Computed values

According to r2SCAN meta-GGA, Ru27La8CaSi17C in Amm2 has a density of 8.18 g/cm³, an energy above competing phases of 115 meV/atom, a cohesive energy of 6.01 eV/atom and a states at Fermi level of 0.39 per eV per atom.
At the r2SCAN meta-GGA level, the Cs-Sc-Ru-Sn compound CsSc3Ru2Sn in I4/mmm shows a density of 4.68 g/cm³, an energy above competing phases of 50 meV/atom, a cohesive energy of 4.60 eV/atom and a states at Fermi level of 0.61 per eV per atom.
At the r2SCAN meta-GGA level, Ba6Mg20In3 in R-3m shows a density of 3.20 g/cm³, an energy above competing phases of 13 meV/atom, a cohesive energy of 2.02 eV/atom and a states at Fermi level of 0.50 per eV per atom.
At the DFT (PBEsol) level, CaCu3Ga in I4mm shows a density of 6.01 g/cm³, an energy above competing phases of 100 meV/atom and a states at Fermi level of 0.44 per eV per atom.
According to vdW-DF-cx, Cu2Bi3I2 in R-3m has a density of 7.79 g/cm³, an energy above competing phases of 264 meV/atom and a states at Fermi level of 0.60 per eV per atom.
At the r²SCAN+U level, magnesium chromium vanadium oxide (Mg24CrV5O30) in P1 shows a density of 3.99 g/cm³ and an energy above competing phases of 28 meV/atom.
According to r2SCAN meta-GGA, the Th-Ru-Ga compound ThRu2Ga2 in Fddd has a density of 10.15 g/cm³, an energy above competing phases of -21 meV/atom and a states at Fermi level of 0.31 per eV per atom.
At the r²SCAN+rVV10 level, the Rb-Ni-In compound RbNi6In4 in P-3m1 shows a density of 7.47 g/cm³, an energy above competing phases of 43 meV/atom, a cohesive energy of 3.83 eV/atom and a states at Fermi level of 0.46 per eV per atom.
According to r2SCAN meta-GGA, the Ti-Ta-Re-Os compound TiTa4Re4Os in R-3m has a density of 17.81 g/cm³, a cohesive energy of 8.01 eV/atom and a states at Fermi level of 0.198 per eV per atom.
According to r2SCAN meta-GGA, Na2Ti6O11 in C2/m has a density of 3.95 g/cm³, an energy above competing phases of 70 meV/atom and a cohesive energy of 6.23 eV/atom.
At the r²SCANh level, GaCd7Mg23CuO32 in Cm shows a density of 4.09 g/cm³.
At the r2SCAN meta-GGA level, AgCu2Na2KP2 in P-3m1 shows a density of 3.81 g/cm³, an energy above competing phases of 13 meV/atom and a cohesive energy of 2.96 eV/atom.
At the r2SCAN meta-GGA level, the Nb-Co-Al compound Nb4CoAl7 in P-3m1 shows a density of 5.62 g/cm³, an energy above competing phases of -6 meV/atom, a cohesive energy of 5.10 eV/atom and a states at Fermi level of 0.29 per eV per atom.
At the r²SCAN+rVV10 level, platinum bismuth antimonide (PtBiSb) in P2_13 shows a density of 12.11 g/cm³, an energy above competing phases of 10 meV/atom, a cohesive energy of 4.21 eV/atom and a states at Fermi level of 0.17 per eV per atom.
At the r2SCAN meta-GGA level, LiMgNi3Al2 in I4mm shows a density of 4.78 g/cm³, an energy above competing phases of 41 meV/atom, a cohesive energy of 3.89 eV/atom and a states at Fermi level of 0.51 per eV per atom.
According to r2SCAN meta-GGA, Fe3Ge4As3 in Im-3m has a density of 7.86 g/cm³, an energy above competing phases of 162 meV/atom and a cohesive energy of 3.72 eV/atom.
At the r2SCAN meta-GGA level, Sr2NbO4 in Cmce shows a density of 5.39 g/cm³, an energy above competing phases of 28 meV/atom, a cohesive energy of 6.10 eV/atom and a states at Fermi level of 0.23 per eV per atom.
According to r2SCAN meta-GGA, gadolinium bismuth oxide (Gd3Bi5O12) in I-43m has a density of 8.35 g/cm³, an energy above competing phases of -39 meV/atom and a cohesive energy of 5.12 eV/atom.
At the r2SCAN meta-GGA level, Pr2Pd2O7 in Fd-3m shows a density of 7.07 g/cm³ and an energy above competing phases of -31 meV/atom.
According to r2SCAN meta-GGA, HfMnBi in P4/nmm has a density of 10.51 g/cm³, a cohesive energy of 3.99 eV/atom and a states at Fermi level of 0.585 per eV per atom.
At the r2SCAN meta-GGA level, Nb4SiC2 in Cmcm shows a density of 7.37 g/cm³, an energy above competing phases of 53 meV/atom, a cohesive energy of 7.18 eV/atom and a states at Fermi level of 0.36 per eV per atom.
According to r2SCAN meta-GGA, LiBC in P6_3/mmc has a density of 2.17 g/cm³, an energy above competing phases of -87 meV/atom and a cohesive energy of 5.58 eV/atom.
According to r²SCAN+rVV10, the Pt-Bi compound Pt2Bi5 in C2/c has a density of 12.62 g/cm³, an energy above competing phases of 53 meV/atom, a cohesive energy of 3.75 eV/atom and a states at Fermi level of 0.45 per eV per atom.
According to r2SCAN meta-GGA, the Ti-Mo-Ga compound TiMoGa6 in Cmcm has a density of 7.64 g/cm³, an energy above competing phases of 99 meV/atom, a cohesive energy of 3.61 eV/atom and a states at Fermi level of 0.36 per eV per atom.
At the r2SCAN meta-GGA level, HfReSi in P-62m shows a density of 13.89 g/cm³, an energy above competing phases of -226 meV/atom, a cohesive energy of 7.03 eV/atom and a states at Fermi level of 0.22 per eV per atom.
At the r2SCAN meta-GGA level, wolframite-type WNiO4 shows a density of 8.00 g/cm³ and an energy above competing phases of -60 meV/atom.
According to r2SCAN meta-GGA, manganese rhodium gold silicide (Mn5Rh4Au4Si) in Cmmm has a density of 11.98 g/cm³, an energy above competing phases of 15 meV/atom, a cohesive energy of 4.49 eV/atom and a states at Fermi level of 0.29 per eV per atom.
According to r2SCAN meta-GGA, CoMn3MoN5 in P63mc has a density of 7.01 g/cm³, an energy above competing phases of 54 meV/atom, a cohesive energy of 4.84 eV/atom and a states at Fermi level of 0.10 per eV per atom.
In the lab, CaTe (B1, Fm-3m) shows a density of 4.33 g/cm³. In the lab, CaTe (Fm-3m) shows a cohesive energy of 662 kJ/mol (heats of formation). According to r²SCAN+rVV10, calcium telluride (CaTe) in P6_3/mmc has a density of 4.31 g/cm³, an energy above competing phases of 42 meV/atom and a cohesive energy of 4.24 eV/atom.
According to r2SCAN meta-GGA, scandium tungsten carbide (Sc4W4C7) in R3m has a density of 9.36 g/cm³, a cohesive energy of 7.21 eV/atom and a states at Fermi level of 0.30 per eV per atom.
According to r2SCAN meta-GGA, niobium gallium arsenide (Nb5GaAs2) in I4/mcm has a density of 8.58 g/cm³, an energy above competing phases of -3 meV/atom, a cohesive energy of 5.69 eV/atom and a states at Fermi level of 0.45 per eV per atom.
According to r2SCAN meta-GGA, TlLiSiO4 in Pnma has a density of 6.12 g/cm³, an energy above competing phases of 21 meV/atom and a cohesive energy of 4.87 eV/atom.